First-principles data

ωB97M-V//ωB97X-D3(BJ) gives gaseous InMe3(NMe3) (name: trimethyl(trimethylamine)indium) (remark: the ion is at best metastable) an In 5p contribution to the orbital occupied by the extra electron in the fragmented anion of 49 %, an In 5s contribution to the orbital occupied by the extra electron in the fragmented anion of 19 %, a C 2p contribution to the orbital occupied by the extra electron in the fragmented anion of 10 %, a H 1s contribution to the orbital occupied by the extra electron in the fragmented anion of 6 %, a C 2s contribution to the orbital occupied by the extra electron in the fragmented anion of 4 % and an excess-electron MO character beyond the occupied free-atom AO shells in the dissociated anion of 11 %. ωB97M-V//ωB97X-D3(BJ) predicts that gaseous InMe3(NH3) (name: amminetrimethylindium) (remark: the ion is at best metastable) has an In 5p contribution to the orbital occupied by the extra electron in the fragmented anion of 51 %, an In 5s contribution to the orbital occupied by the extra electron in the fragmented anion of 19 %, a C 2p contribution to the orbital occupied by the extra electron in the fragmented anion of 9 %, a H 1s contribution to the orbital occupied by the extra electron in the fragmented anion of 6 %, an excess-electron MO character beyond the occupied free-atom AO shells in the dissociated anion of 10 % and an RMS radius of the excess-electron orbital in the fragmented anion of 2.3 Å.